First-principles data

Crystal	Symmetry	System	Functional	Remark	Result
regular O atom near the interface of SiO2 on Si0.75Ge0.25(001) strained to Si	-	0.5 Å into the amorphous SiO2 from interface 1, total charge +1, reaction: H in a bond of the channel → H on the interface's O	r2SCAN + harmonic transition-state theory	one path at one site in one model; only H's modes are counted; no tunnelling; not checked against measurements	reverse H/D kinetic isotope effect at 125 °C 5.1; reverse H/D kinetic isotope effect at 400 °C 2.7
β-Si3N4(0001) (NH2: 6.0 nm⁻², NH: 6.0 nm⁻²)	-	gain peak (mostly the less bonded N-H stretch of hydrogen-bonded NH2 bonded to Hf and Si) in the infrared difference spectrum (after less before, reacting groups only, field normal to the surface, 20 cm-1 line width) of the step N-HfCl3* + NH3 → N-HfCl2(NH2)* + HCl (earlier: HfCl4 binds at N-H and loses Cl as HCl), 1.5 nm² supercell	r2SCAN+rVV10	such values missed their lab check in r2SCAN+rVV10; the product may have lower forms	harm. freq. 3518 cm-1
gaseous Ta(NMe2)	-	name: (dimethylamido)tantalum	G0W0@ωB97X-D3(BJ)//ωB97X-D3(BJ)	not checked against measurements	electron binding energy of occupied level 7, numbered downward from the highest with degenerate levels taken together 13.4 eV; electron binding energy of occupied level 8, numbered downward from the highest with degenerate levels taken together 14.2 eV; electron binding energy of occupied level 9, numbered downward from the highest with degenerate levels taken together 15.4 eV; electron binding energy of occupied level 10, numbered downward from the highest with degenerate levels taken together 15.8 eV; electron binding energy of occupied level 11, numbered downward from the highest with degenerate levels taken together 16.1 eV; electron binding energy of occupied level 12, numbered downward from the highest with degenerate levels taken together 20.2 eV
aqueous oxidation of the Si-H bond of SiH2(CH3)-H (a cluster model of hydrogen-rich SiC or SiCO) by H2O2	-	one-step oxidation, [etchant] = 1 M, 3 extra explicit H2O	B3LYP-D4/C-PCM	this method missed its lab check	Gibbs free energy increase at 25 °C between the two points that define the ωB97M-V barrier 140.6 kJ/mol
non-crystalline In–Ga–Zn oxide with [In]:[Ga]:[Zn] = 1:1:2	-	O atom (bonded to 2 Ga and 1 Zn at 1.85 to 1.90 Å), defect-free, melt-quenched sample 7	HSE06 on r2SCAN geometries	such values missed their lab check; a learned potential made the glass	¹⁷O QCC (C_Q) 5.55 MHz
ZrO2(-111) (monoclinic, clean surface)	-	O atom (in C12H10Co2O6; bonded to C, and to Zr of the surface; O-C 1.15 Å, O-surface Zr 2.55 Å) of reacted dicobalt hexacarbonyl tert-butylacetylene (rearranged), surface coverage 0.75 nm⁻²	PBEsol ΔSCF on r2SCAN+rVV10 geometries	its lab check passed, but had no case like this; other products may be lower; less sure, as electrons probably drifted into a level that the hole pulls down	EB(O 1s) (adsorbate-free surface E_vac = 0, calibrated to one experimental line) 539.33 eV; ΔBE(O 1s) vs. the substrate peak 3.99 eV
NH2/OH/NH-terminated a-Si2N2O (1.7, 3.4 and 3.4 groups/nm², respectively)	-	etch step (*O)SiF3 + HCl(g) → *OH + SiClF3(g) (HCl breaking the last Si-O back bond; once the site has reacted with 2 HF; the site also has a dative bond to *NH2), Si centre, initial d(Si–F) = 1.64, 1.64, 1.67 Å, d(Si–N) = 1.75 Å, d(Si–O) = 1.77 Å, breaking the bond initially 1.77 Å long, 1.18 nm² cell	HSE06-D3(BJ)//r2SCAN+rVV10	one patch of a glass that a learned potential made; one site of one small amorphous model; the reference surface relaxed to a lower form; the surface is metastable, as it has a lower form	calculated initial thin-slab band gap including surface states 5.27 eV; E_HOMO (slab, before reaction, vs. vacuum) -6.76 eV; vacuum-aligned LUMO level of the starting slab -1.49 eV; calculated thin-slab energy gap at the reaction saddle point, taking surface states into account 5.24 eV
amorphous ternary oxide containing gallium and zinc in a mole ratio of 2 to 1	-	O atom (bonded to 2 Ga and 1 Zn; 2.88 Å from the defect) at an O vacancy with one H 3.4 Å away (charge +1; as H on metal; the missing O was bonded to 2 Ga and 1 Zn; the metals nearest to the vacant site are Ga at 1.7 Å, Ga at 2.0 Å, Zn at 2.1 Å, Ga at 3.3 Å and Zn at 3.4 Å)	r2SCAN	such values missed their lab check; a learned potential made the glass	¹⁷O QCC (C_Q) 4.72 MHz; asymmetry ηQ of the quadrupole coupling tensor 0.28
amorphous In-Ga-Zn oxide (In:Ga:Zn = 4:1:1)	-	O atom (bonded to 2 In and 1 Ga; 2.60 Å from the defect) at an O vacancy holding two H (charge +2; as one H on metal and a hydroxyl; the missing O was bonded to 3 In and 1 Zn; nearest metals In at 2.1 Å, In at 2.3 Å, Zn at 2.3 Å, In at 2.6 Å and Ga at 3.3 Å)	r2SCAN	not checked against measurements; a learned potential made the glass; without the cell's charged background, about 0.2 eV higher per unit of positive charge; with the core hole its sign may differ	ΔEB(O 1s, initial state) with respect to the pristine-film O average 0.25 eV; initial-state O 1s core-level binding energy shift relative to the same atom in the defect-free structure 0.17 eV
polar orthorhombic (Pca21) Hf0.5Zr0.5O2 with Sc on 12.5% of the cation sites and W on 6.25% of the cation sites	-	zero stress, single Hf13Zr13Sc4W2O64 SQS, single domain, axis 1 ∥ long axis, axis 3 ∥ P (fluorite reference)	PBEsol	not checked against measurements	stiffness matrix element C11 324 GPa; stiffness matrix element C22 359 GPa; stiffness matrix element C33 359 GPa; stiffness matrix element C23 117 GPa; stiffness matrix element C13 94 GPa; stiffness matrix element C12 122 GPa
GaN (0001) slab carrying 0.75 Cl per top Ga	-	reaction Ga* + Cl* + CH3OH(g) → Ga(OCH3)* + HCl(g) at a top Ga atom (originally bonded to 3 N and 2 Cl), surface unit cell of 1.05 nm²	HSE06-D3(BJ)//r2SCAN+rVV10	not checked against measurements; the polar slab has an unscreened field	reaction energy of the ligand uptake step 0.17 eV
amorphous Ga-Zn oxide (Ga:Zn = 1:5)	-	O atom (bonded to 1 Ga and 2 Zn; 1.69 Å from the defect) at interstitial H (charge -1; as a hydroxyl; nearest metals Zn at 2.3 Å, Zn at 2.4 Å, Zn at 2.6 Å, Ga at 2.6 Å and Zn at 2.6 Å)	LAK on r2SCAN geometries	such values missed their lab check; a learned potential made the glass; metals trap two of the electrons, and in HSE06 such forms are almost never as stable as charge +1; includes a lasting rearrangement of the glass	¹⁷O QCC (C_Q) 3.66 MHz
uncoated RuAl(110) substrate	-	ordered monolayer of the sulfonic acid C18H38O3S (R-SO3H → RSO3* + ½ H2, R = octadecyl)	r2SCAN+rVV10 on rev-vdW-DF2 geometries	not checked against measurements; r2SCAN+rVV10's magnetism here may be an artefact; a small difference, which magnifies errors	reaction energy ΔEr per molecule inserted into the monolayer (from 3.19 to 3.99 molecules/nm², negative if downhill) -3.4 eV
PtAl2	Fm-3m	free-standing (100) slab, 0.79 nm thick,, 5 atomic planes thick, aluminum outermost on each side	RPBE on rescaled r2SCAN geometries	this method missed its lab check on elements' work functions	work function 3.76 eV
4H-SiC	-	Ru incorporated on the Si sublattice, 4H polytype, charge -1, spin 1/2, on the hexagonal site of Si, about Cs symmetry, nucleus: Si with 4 C at 1.86 to 1.90 Å, 3.09 Å from the atom with the most spin	DD-PBE0 on HSE06 geometries	-	Voronoi spin population of the atom 0.034 electrons
amorphous ternary oxide containing indium and zinc in a mole ratio of 1 to 2	-	In atom (with a share of the trapped electrons; neighbours O at 2.13, 2.16, 2.16, 2.22 and 2.25 Å; nearest metal Zn at 2.88 Å; 2.53 Å from the defect) at interstitial H (charge -1; as a hydroxyl; nearest metals Zn at 2.4 Å, In at 2.5 Å, Zn at 2.6 Å, In at 2.7 Å and Zn at 2.7 Å)	HSE06 on r2SCAN geometries	such values missed their lab check, which had only other elements; a learned potential made the glass; it may ionize in a larger cell; metals trap two of the electrons, and in HSE06 such forms are almost never as stable as charge +1; the sign means little, as η is near 1	¹¹⁵In quadrupolar coupling constant C_Q -120 MHz; asymmetry ηQ of the quadrupole coupling tensor 0.84